formula & system & method & remark & result \\
\hline
amorphous InGaZnO4 (cooled at 3 K/ps) & Zn atom (bonded to 4 O at 1.91 to 1.98 Å), defect-free, quenched sample 3 & LAK on r2SCAN geometries & such values missed their lab check; a learned potential made the glass & quadrupole coupling C_Q of ⁶⁷Zn -17.4 MHz \\
product complex for the gas-phase ligand-exchange reaction MoOF4 + Si2H6 → MoH(O)F3 + SiH3SiH2F & spin multiplicity 1 & PBE0-D3(BJ)//ωB97X-D3(BJ) & not checked against measurements & enthalpy at 298 K relative to the separated reactants -26.1 kJ/mol \\